First-principles data

At the transition-state theory on HSE06-D3(BJ)//r²SCAN+rVV10 level, (cyclopentadienyl)tris(dimethylamido)hafnium adsorbed on a full inhibitor layer of acetylacetone (enol) (bound by Hacac + NH2* → C5H7O2* + NH3; 3.4 per nm²), less one molecule per cell, on a-Si3N4 with 4.3 NH2/nm² and 4.3 NH/nm² (cell footprint 1.16 nm²) (remark: not checked against measurements; one patch of a glass that a learned potential made; the slab has a lower form; with estimated vibrations) shows an Arrhenius activation energy of molecular desorption at 250 °C of 0.77 eV, a log10 of the first-order rate constant for molecular desorption in s⁻¹ at 150 °C of 9.9, a log10 of the first-order rate constant for molecular desorption in s⁻¹ at 250 °C of 11.7 and a log10 of the first-order rate constant for molecular desorption in s⁻¹ at 350 °C of 12.9.